Computed values

Within RPBE on r²SCAN+rVV10 geometries, a shorted metal-ferroelectric-metal structure of Pca2_1 Hf0.5Zr0.5O2(001) with Mo(110) as top and bottom electrodes (8 cation planes thick, ordered alloy, bcc Mo strained to fit the film, abrupt single-domain model, polarization counted from cubic fluorite, polarized from bottom to top, with one O vacancy between cation planes 3 and 4 from the bottom, on a site that is fourfold in the bulk, one per 79 Å², neutral cell) (remark: not checked against measurements) is found to have a vacancy formation energy (relative to O2 at 0 K, uncorrected) of 5.59 eV.
Within spin-polarized r²SCAN+rVV10 on geometries relaxed without spin, a short-circuited TaN(111)/Hf0.5Zr0.5O2(001)/TaN(111) capacitor with a polar Pca2_1 film and Ta-terminated electrodes (8 cation planes thick, ordered alloy, rock-salt TaN strained to fit the film, abrupt single-domain model, polarization counted from cubic fluorite, polarized from bottom to top, with one O vacancy in the outermost layer at the top interface, one per 79 Å², neutral cell) (remark: not checked against measurements; an electrode reconstructed) is found to have a vacancy formation energy (relative to O2 at 0 K, uncorrected) of 4.63 eV.